Simulation summary

Compound  System  Functional  Remark  Result
ligand-exchange equilibrium [Pb(NH3)(H2O)5]²⁺ + NH3 ⇌ [Pb(NH3)2(H2O)3]²⁺ + 2 H2O in water  -  ωB97M-V/SMD//B3LYP-D4 with 12 explicit outer waters  this method missed its lab check; the method's mean absolute error on like measurements is 2.5 log units  common logarithm of the equilibrium binding constant at 25 °C 3.5; ΔrG⦵(25 °C) -19.9 kJ mol⁻¹
an adlayer of SiH on Ir(100)  1.19 nm² cell  rev-vdW-DF2  -  eΦ at an adsorbate coverage of 10.9 per nm² 4.27 eV; Bader net charge per adsorbed species (mean) at 10.9/nm² 1.15 e; eΦ at an adsorbate coverage of 11.8 per nm² 4.12 eV; Bader net charge per adsorbed species (mean) at 11.8/nm² 1.19 e; eΦ at an adsorbate coverage of 13.4 per nm² 3.79 eV; Bader net charge per adsorbed species (mean) at 13.4/nm² 1.24 e